First-principles data

1. Y2Hf2O7 (space group #38): r2SCAN density 7.74 g/cm³, energy above competing phases 125 meV/atom, cohesive energy 7.46 eV/atom
2. K3Cr4F12 (space group #38): r²SCAN+U formation energy -2.91 eV/atom